Computed values

| Crystal | Symmetry | Method | Enthalpy of formation [eV atom⁻¹] |
|---|---|---|---|
| C7H8FNO2S | P21/c | r2SCAN+rVV10 | -0.34 |
| La3YTe6 | Pnnm | r2SCAN+rVV10 | -1.84 |
| Sn2AsSe | I41/amd | r2SCAN+rVV10 | -0.24 |
| Mn5NiPd6 | Immm | r²SCAN | -0.45 |
| BaAg2Au | R3m | r²SCAN | -0.39 |
| Hf2CuZn6 | P-3m1 | r²SCAN | -0.17 |
| UZr4N5 | I4/m | r²SCAN | -1.86 |
| CsGeON | Pca21 | r²SCAN | -1.09 |
| K2IrTa3O12 | R-3m | r²SCAN | -2.32 |
| Hf3PdAl3Ge2 | P-62m | r²SCAN | -0.61 |
| La8CoZn2 | C2/m | r²SCAN | -0.11 |
| InVBr2F | P4/mmm | r2SCAN+U | -1.47 |
| MnNi3Al2 | P-3m1 | r²SCAN | -0.55 |
| Zr4C2Bi | R-3m | r²SCAN | -0.71 |
| C5H11Cl2O3V | P-1 | r2SCAN+rVV10 | -0.64 |
| K3TlBe2F8 | P-3m1 | r²SCAN | -3.09 |